Computed values

compound, space group, case, theory, remark, result, lab value
ZnIr2S4, Fd-3m, -, DFT (r2SCAN), -, electron effective mass 0.34 electron masses, -
AlSc3Ru2, P4/mmm, on the lattice of MgSc3Ru2, DFT (PBEsol), -, phonon-limited resistivity at 300 K 11 μΩ cm, -
LaCO3F, P-62m, +3.6% shear strain between [0001] and [11-20], DFT (r2SCAN), -, theoretical band gap 4.9 eV, -
Pb4CdSe5, I4/m, -, hybrid DFT (HSE06), -, formation energy -0.6 eV per atom, -
SnZnSe2, Pmmn, -, DFT (LDA), without LO-TO splitting, highest zone-center phonon 241 cm⁻¹, -
BaAg2SiS2Te2, C2, -, r2SCAN+SOC, -, formation energy -0.8 eV per atom, -
Pb4SSe2Te, R3m, -, GFN1-xTB (tight binding), -, lowest optical phonon at the zone centre (negative if imaginary) 35.77 cm⁻¹, -
CsK2BiF6, R3, -, PET-MAD-S 1.6 (machine-learned potential), -, lowest optical phonon at the zone centre (negative if imaginary) 57.31 cm⁻¹, -
Ti4InGeC2, P-6m2, -, DFT (r2SCAN), -, density of states within about 0.2 eV of the Fermi level 0.395 states/eV per atom, -
SrMg2Cu2, I4/mmm, -, hybrid DFT (HSE06), -, density of states within about 0.2 eV of the Fermi level 0.472 states/eV per atom; shear modulus (Hill average) 9.66 GPa; Young's modulus (Hill average) 26.86 GPa; elastic constant C11 43.51 GPa; elastic constant C12 40.61 GPa; elastic constant C13 35.87 GPa, -
WVS3Se, P3m1, +0.5% biaxial strain in the (0001) plane, rVV10, -, magnetic moment 0.1 μB per atom, -
Ta2NbCo6Ga3, Immm, -, hybrid DFT (HSE06), -, theoretical band gap 0.0 eV, -
Ba2Cu3AgO4, C2/m, at 1.5 GPa, r2SCAN+rVV10, -, theoretical smallest direct gap 1.872 eV, -
sodium ozonide, Imm2, -, DFT (PBEsol), -, theoretical band gap 0.0 eV, -
Cu3AsSe4, P-43m, -, DFT (r2SCAN), -, density of states within about 0.2 eV of the Fermi level 0.361 states/eV per atom; shear modulus (Hill average) 23.33 GPa; Young's modulus (Hill average) 62.95 GPa; elastic constant C11 91.00 GPa; elastic constant C12 58.68 GPa; elastic constant C44 29.84 GPa, "Cu3AsSe4 (I-42m): shear modulus 25.2 GPa (298 K, ultrasound), Young's modulus 70 GPa (298 K)"
RbCrSe2, R3m, -, hybrid DFT (HSE06), -, theoretical band gap 1.5 eV, -